HSE06 hybrid DFT predicts that F on O's site next to a vacancy of In in bixbyite In2O3 (space group Ia-3) (charge -1, spin 1/2, on the In site with 6 O at a mean 2.19 Å, about C1 symmetry, nucleus: In with 6 O at 2.05 to 2.28 Å, 2.28 Å from the atom with the most spin) (remark: this charge is never the stable one; the sign means little, as η is near 1) has a quadrupole coupling eQVzz/h of ¹¹⁵In of -203 MHz and a field-gradient asymmetry η of 0.98.